Computed values

When interstitial W in a-SiN:H with 20 at.% H (q = +2, E_F = E_g/2 above the VBM, average of the lowest-energy sites of all cells) is calculated with DD-PBE0 on r2SCAN geometries (remark: not checked against measurements; the glass is a bond-switching model; the glass settled further in some cells), the incorporation energy relative to an isolated W atom is -3.52 eV.

When a complex of an O vacancy defect and Ge incorporated on the Y sublattice in cubic yttrium(III) oxide (charge -2, spin 1/2, on the Y site with 6 O at a mean 2.28 Å, about C1 symmetry, nucleus: Ge with 1 O at 1.93 Å and 1 Y at 2.94 Å, part of the defect and with the most spin) is calculated with DD-PBE0 on HSE06 geometries, the e²qQ/h of ⁷³Ge is 106 MHz and the site spin magnetisation (Voronoi-cell integration) is 0.623 electrons.

We ran rev-vdW-DF2 on an ordered monolayer of the thiol C7H8S (R-SH → RS* + ½ H2, R = benzyl) on bare Ir(111) surface (molecules packed at 3.93 per nm², 2 to a cell) (remark: not checked against measurements) and found that its surface work function prior to functionalisation is 5.80 eV.

We ran r2SCAN-D4/SMD//B3LYP-D4 on the H₃O⁺-assisted aqueous hydrolysis of the Y-O bond in the Y silicate cluster Y(OH)₂(H₂O)-OSi(OH)₃ (hydrolytic pathway, 1 M etchant, 3 added explicit waters) (remark: this method missed its lab check; includes the metal's uptake of water; the metal may hold too few waters; forms with a further bridge, which can be much lower, were left out) and found that its free energy of the pre-reaction complex with respect to the isolated reactants at 25 °C is -98.8 kJ mol⁻¹ and its relative Gibbs energy of the post-reaction complex (25 °C, separated reactants as zero) is -84.9 kJ mol⁻¹.